HSE06 on r²SCAN+rVV10 geometries gives an anatase-type TiO2–HfO2 superlattice with (001) stacking (alternating blocks of 1 and 1 cation layers, unstressed cell, SG C2) (remark: not checked against measurements) a calculated band gap of 4.07 eV.
HSE06 on r²SCAN+rVV10 geometries predicts that La-doped tetragonal (P42/nmc) HfO2 with La on 6.25% of cation sites and compensating vacancies on 1.56% of O sites (in-plane lattice fixed to the polar phase's (111) plane at +2% biaxial strain, most stable orientation of this phase, one Hf30La2O63 special quasirandom structure) (remark: not checked against measurements; the tetragonal cell is distorted, and is tetragonal only on average) has a calculated band gap (counting any defect levels) of 5.82 eV.
DFT (LDA) predicts that tetragonal (P42/nmc) HfO2 with Ta on 3.12% of the cation sites and N on 1.56% of the anion sites (stress-free, one quasi-random Hf31TaO63N cell) (remark: not checked against measurements; the tetragonal cell is distorted, and is tetragonal only on average) has a calculated band gap (counting any defect levels) of 3.91 eV.
HSE06 on r²SCAN+rVV10 geometries predicts that polar orthorhombic Hf0.5Zr0.5O2 (space group 29) with a cation-site Ce fraction of 6.25% (stress-free, one SQS (Hf15Zr15Ce2O64), homogeneous switching, polar layers become spacers and spacers become polar) (remark: another path to the same state is lower) has a calculated band gap (at the transition state) of 4.16 eV.
rev-vdW-DF2 with spin-orbit coupling predicts that a rhombohedral-stacked WSe2 bilayer in the AbA BcB configuration (biaxial strain of -2%, stacking sequence read from the bottom up, capital letters denote anions) (remark: not checked against measurements) has a calculated band gap of 0.98 eV.
DFT-PBEsol predicts that polar orthorhombic (Pca21) Hf0.5Zr0.5O2 (clamped to the polar phase's (001) plane at -3% biaxial strain, in its own lowest orientation, one quasi-random Hf16Zr16O64 cell) (remark: not checked against measurements) has a calculated band gap of 3.95 eV.
HSE06 on r²SCAN+rVV10 geometries gives polar orthorhombic (Pca21) HfO2 with Si on 6.25% of the cation sites and uncompensated vacancies on 3.12% of the O sites (stress-free, one quasi-random Hf30Si2O62 cell) (remark: not checked against measurements) a calculated band gap (counting any defect levels) of 2.28 eV.
r²SCAN+rVV10 predicts that Sn:HfO2, tetragonal P42/nmc, 6.25% cation-site substitution with 3.12% O-site vacancies that are not charge-compensated (zero external stress, random alloy modelled by one Hf30Sn2O62 SQS) (remark: not checked against measurements; the tetragonal cell is distorted, and is tetragonal only on average) has a calculated band gap (counting any defect levels) of 3.30 eV.
HSE06 on r²SCAN+rVV10 geometries gives wurtzite GaN with Sc on 66.7% of the cation sites (stress-free, one quasi-random Sc32Ga16N48 cell, lowest unconstrained path found for polarization reversal in 48 formula units) a calculated band gap (at the transition state) of 2.32 eV.
DD-PBE0 on r²SCAN+rVV10 geometries gives TiO2:Al,Ta (rutile, 1 Al_Ti + 1 Ta_Ti in 8 f.u.) (lowest-energy configuration found, (110) film under -2% biaxial strain, space group Cm) (remark: not checked against measurements; for one orientation of the dopants) a calculated band gap of 3.44 eV.
HSE06 on r²SCAN+rVV10 geometries predicts that polar orthorhombic (Pca21) HfO2 with In on 6.25% of the cation sites and compensating vacancies on 1.56% of the O sites (stress-free, one quasi-random Hf30In2O63 cell, uniform polarization reversal with oxygen crossing the cation planes, through Pbcm) has a calculated band gap (at the transition state) of 4.94 eV.
HSE06 on r²SCAN+rVV10 geometries predicts that the AbC BcA stacking configuration of the parallel HfS2-on-ZrS2 bilayer (stacking sequence read from the bottom up, capital letters denote anions, lattice-matched by strain) (remark: not checked against measurements) has a calculated band gap of 1.86 eV.